| Compound | Symmetry | System | Theory | Remark | Initial-state Y 3d binding-energy shift from the perfect crystal (one atom 2.8 Å from the defect's centre) [eV] | Initial-state Y 3d binding-energy shift from the perfect crystal (one atom 3.0 Å from the defect's centre) [eV] | Initial-state Y 3d binding-energy shift from the perfect crystal (one atom 4.4 Å from the defect's centre) [eV] | Initial-state Y 3d binding-energy shift from the perfect crystal (one atom 4.5 Å from the defect's centre) [eV] | Initial-state Y 3d binding-energy shift from the perfect crystal (one atom 4.7 Å from the defect's centre) [eV] | Initial-state Y 3d binding-energy shift from the perfect crystal (one atom 5.3 Å from the defect's centre) [eV] |
|---|---|---|---|---|---|---|---|---|---|---|
| cubic yttrium(III) oxide | #206 | (V_Y–Al_Y) defect complex, charge state -3, on the Y site with 6 O neighbors at 2.28 Å and the Y site with 6 O neighbors at 2.25–2.33 Å | r2SCAN | such values missed their lab check, which had only other elements | -0.58 | -0.86 | -1.20 | -0.90 | -1.00 | -0.95 |